Q: What does DFT-PBE give for a neutral O vacancy (site 2 of 3) in Ta2O5 [Pbam] (28-atom cell)?
A: The computed largest gap near EF is 2.238 eV and the computed HOMO-LUMO energy gap ΔEHL is 0.840 eV.
Experiment gives undoped Ta2O5 (phase not stated) a band gap of 3.9 eV.